Simulation summary

When aqueous [Ru(C4H4O5)(H2O)4]⁺ (octahedral, doublet, ligand bound by 1 alcohol O and 1 carboxyl O, protonated at carboxyl O; ligand, in any protonation state: L-malate) is calculated with ωB97M-V/SMD//B3LYP-D4 with no outer waters, the HOMO energy is -9.138 eV, the LUMO energy (may be a diffuse state) is -0.575 eV, the continuum solvation energy is -418.8 kJ/mol and the dipole moment (about the center of mass) is 18.42 D. We ran ωB97M-V/SMD//B3LYP-D4 with no outer waters on aqueous-phase H₃PO₂ (singlet, protonated at O; ligand, in any protonation state: hypophosphite) and found that its HOMO energy is -10.944 eV, its LUMO energy (may be a diffuse state) is 1.147 eV, its continuum solvation energy is -50.0 kJ/mol and its dipole moment is 4.95 D. We ran ωB97M-V/SMD//B3LYP-D4 with no outer waters on the [In(HSO₄)(H₂O)₅]²⁺ complex in water (octahedral, singlet, ligand bound by 1 sulfuryl O, protonated at sulfuryl O; ligand, in any protonation state: sulfate) and found that its HOMO energy is -11.376 eV, its LUMO energy (may be a diffuse state) is -0.183 eV, its continuum solvation energy is -1082.4 kJ/mol and its dipole moment (about the center of mass) is 23.44 D. We ran ωB97M-V/SMD//B3LYP-D4 with no outer waters on the [Zr(C₅H₇O₂)(OH)(H₂O)₄]²⁺ complex in water (pentagonal bipyramidal, singlet, ligand bound by 2 carbonyl O; ligand, in any protonation state: acetylacetonate) and found that its HOMO energy is -9.438 eV, its LUMO energy (may be a diffuse state) is -0.060 eV, its continuum solvation energy is -844.7 kJ/mol and its dipole moment (about the center of mass) is 14.32 D. When aqueous-phase [B(HO₂)(OH)₂] (trigonal planar, singlet, ligand bound by 1 O, protonated at O; ligand, in any protonation state: peroxide) is calculated with ωB97M-V/SMD//B3LYP-D4 with no outer waters, the HOMO energy is -11.080 eV, the LUMO energy (may be a diffuse state) is 0.664 eV, the continuum solvation energy is -55.9 kJ/mol and the dipole moment is 3.67 D. When aqueous-phase [Sn(C₂H₃O₂)(OH)₃(H₂O)₂] (distorted octahedral, singlet, ligand bound by 1 carboxyl O; ligand, in any protonation state: acetate) is calculated with ωB97M-V/SMD//B3LYP-D4 with no outer waters, the HOMO energy is -10.749 eV, the LUMO energy (may be a diffuse state) is 0.254 eV, the continuum solvation energy is -141.6 kJ/mol and the dipole moment is 6.07 D. We ran ωB97M-V/SMD//B3LYP-D4 with no outer waters on the [Co(C₂H₈N₂)(H₂O)₄]²⁺ complex in water (octahedral, quartet, ligand bound by 2 amine N; ligand, in any protonation state: ethylenediamine) and found that its HOMO energy is -9.586 eV, its LUMO energy (may be a diffuse state) is 0.476 eV, its continuum solvation energy is -849.4 kJ/mol and its dipole moment (about the center of mass) is 5.99 D. We ran ωB97M-V/SMD//B3LYP-D4 with no outer waters on aqueous [MoO2(H3SiO4)2(H2O)2] (distorted octahedral, singlet, ligand bound by 2 O, protonated at O ×6; ligand, in any protonation state: silicate) and found that its HOMO energy is -10.994 eV, its LUMO energy (may be a diffuse state) is 0.097 eV, its continuum solvation energy is -205.8 kJ/mol and its dipole moment is 21.54 D.